Calculated properties

Formula  System  Functional  Remark  Surface energy per unit area (mean of both faces) [J/m^2]  ΔE vs. bulk monoclinic (P21/c) [meV per cation]  ΔE$_{bulk}$ of the parent phase relative to the m-phase (P21/c) [meV per cation]  Surface charge-pair formation energy E$_f$ with respect to the clean film (per pair, negative when favoured) [eV]  Ionisation energy change ΔIE from the bare film (bulk band-edge reference, two-face average) [eV]
polar o-phase (Pca21) HfO$_2$ (111) film with 4 layers of metal ions and vacuum on both sides  spontaneous polarization along c, (1×2) supercell, 1 O²⁻/90 Å² shifted from the − face to the + face  one-shot HSE06 on r2SCAN+rVV10 orbitals and geometries  not checked against measurements  1.30  525.9  71.9  -0.326  0.06